Computed values

1. α-cristobalite SiO2(101) with 4.9 single silanols per nm², reaction O-Ga(NMe2)2* + NH3 → O-Ga(NH2)(NMe2)* + HNMe2 (co-reactant's ligand exchange; following O-H* + Ga(NMe2)3 → O-Ga(NMe2)2* + HNMe2; the grafted Ga is bonded to one O and one OH of the surface), 1.63 nm² cell: RPBE//r²SCAN+rVV10 (remark: r2SCAN+rVV10 missed its lab check on barriers; a barrierless path may exist; a higher saddle may lie on the way; the path ends above the lowest product, and the step's own rise may be far lower; the saddle covers only a later part of the step) overall barrier for reaction and desorption, taken as the largest uphill energy difference from any earlier to any later state 0.61 eV